Simulation summary

ScAsTe(010) slab (space group Pnma), film 5.8 angstroms in thickness by WC -> WF 4.57 eV
Na2NbF6 (space group P42/mnm) by r2SCAN -> average DOS within approximately ±0.4 eV of the Fermi level 0.860 states/eV per atom
Hf3S5Te (space group P31m), ultrathin sheet, 1-layer slab by r2SCAN -> calculated lowest direct band-gap energy E_dir 1.735 eV
CoSb2F12 (space group P-1) by GAM -> magnetization M 0.20 μ_B/atom